First-principles data

At the LDA level, anatase TiO2 with 2 La for Ti and 1 W for Ti in 16 formula units (lowest arrangement found, stress-free, space group P1, the ideal anatase cell's axes a ≤ b) (remark: not checked against measurements; includes local shifts around the defects) shows a mean Ti polar displacement ⟨u_a⟩ of 0.002 Å, a site-averaged Ti polar displacement δ_b of 0.009 Å and a polar displacement parallel to c averaged over titanium sites of 0.010 Å. At the GGA-PBEsol level, P-doped anatase TiO2 (4 P on Ti sites and 1 Ti vacancy per 16 formula units) (energetically preferred among sampled configurations, mechanically free, P1 structure, axes a ≤ b of the anatase parent cell) (remark: not checked against measurements; includes local shifts around the defects) shows a mean Ti polar displacement ⟨u_a⟩ of 0.021 Å, a site-averaged Ti polar displacement δ_b of 0.094 Å, a polar displacement parallel to c averaged over titanium sites of 0.099 Å and a P_ionic from formal oxidation states of 35.8 μC/cm2. At the r2SCAN+rVV10 level, Ruddlesden-Popper Sr4Ti3O10 with 2 La for Sr and 2 Na for Sr in 2 formula units (lowest arrangement found, stress-free, space group Pc, the ideal Ruddlesden-Popper cell's axes a ≤ b) (remark: not checked against measurements; the Ruddlesden-Popper cell can't hold tilts that may lower it; its symmetry isn't settled; includes local shifts around the defects) shows a mean Ti polar displacement ⟨u_a⟩ of 0.000 Å, a site-averaged Ti polar displacement δ_b of 0.000 Å and a polar displacement parallel to c averaged over titanium sites of 0.034 Å. At the GGA-PBEsol level, a BaTiO3-based perovskite alloy with 4 Sr on the Ba sublattice and 4 Zr on the Ti sublattice per 8 formula units (single stress-free SQS cell, P1, axes a_pc ≤ b_pc ≤ c_pc) (remark: not checked against measurements; includes local shifts around the defects) shows a mean Ti polar displacement ⟨u_a⟩ of 0.065 Å, a site-averaged Ti polar displacement δ_b of 0.071 Å and a polar displacement parallel to c averaged over titanium sites of 0.124 Å. According to r2SCAN+rVV10, perovskite PbTiO3 ((110) film at 0% biaxial strain, space group P1, pseudocubic axes a ≤ b) (remark: not checked against measurements) has a mean Ti polar displacement ⟨u_a⟩ of 0.002 Å, a site-averaged Ti polar displacement δ_b of 0.291 Å and a polar displacement parallel to c averaged over titanium sites of 0.064 Å. At the r2SCAN+rVV10 level, the 8-formula-unit BaTiO3 perovskite supercell with 4 Pb substituted for Ba (single SQS realization in space group P42mc, no external stress, a ≤ b ≤ c in the pseudocubic frame) (remark: not checked against measurements; includes local shifts around the defects) shows a mean Ti polar displacement ⟨u_a⟩ of 0.000 Å, a site-averaged Ti polar displacement δ_b of 0.000 Å and a polar displacement parallel to c averaged over titanium sites of 0.250 Å. At the LDA level, a SrTiO3-based perovskite alloy with 2 Nd on the Sr sublattice and 2 Al on the Ti sublattice per 8 formula units (one quasi-random cell, stress-free, space group Amm2, pseudocubic axes a ≤ b ≤ c) (remark: not checked against measurements; functionals disagree on whether it's polar; omits the quantum motion that keeps real SrTiO3 non-polar; includes local shifts around the defects) shows a mean Ti polar displacement ⟨u_a⟩ of 0.000 Å, a site-averaged Ti polar displacement δ_b of 0.001 Å and a polar displacement parallel to c averaged over titanium sites of 0.001 Å. According to LDA, rutile-phase TiO2 containing 1 Zn and 1 W in place of Ti atoms per 16 formula units (lowest-energy supercell configuration found, free of stress, orthorhombic Fmm2, axes of the undistorted rutile cell, a ≤ b) (remark: not checked against measurements; undoped rutile TiO2 comes out much too soft; includes local shifts around the defects) has a mean Ti polar displacement ⟨u_a⟩ of 0.000 Å, a site-averaged Ti polar displacement δ_b of 0.000 Å, a polar displacement parallel to c averaged over titanium sites of 0.004 Å and a P_ionic from formal oxidation states of 0.2 μC/cm2. According to r2SCAN+rVV10, a (100) superlattice of rutile TiO2 and ZrO2 (7 and 1 cation planes in turn, stress-free, space group P2, the ideal rutile cell's axes) (remark: not checked against measurements; the rutile cell can't hold a distortion that may lower it; functionals disagree on whether it's polar; undoped rutile TiO2 comes out much too soft) has a mean Ti polar displacement ⟨u_a⟩ of 0.000 Å, a site-averaged Ti polar displacement δ_b of 0.000 Å and a polar displacement parallel to c averaged over titanium sites of 0.020 Å. At the LDA level, anatase TiO2 co-doped with 1 Nd substituting for Ti and 1 interstitial H per 16 formula units (most favorable arrangement found, cell and ions relaxed, space group Pm, axes referred to ideal anatase, a ≤ b) (remark: not checked against measurements; includes local shifts around the defects) shows a mean Ti polar displacement ⟨u_a⟩ of 0.008 Å, a site-averaged Ti polar displacement δ_b of 0.000 Å, a polar displacement parallel to c averaged over titanium sites of 0.022 Å and a P_ionic from formal oxidation states of 5.3 μC/cm2.